Computed values

Q: What does DFT (r2SCAN) give for Li2 Nb1 O6 Ta1 [R3, #146] (remark: doubtful: it includes the strain energy of another functional's geometry)?
A: The formation energy referenced to the R3c phases of LiTaO3 and LiNbO3 is 2.119 meV per atom.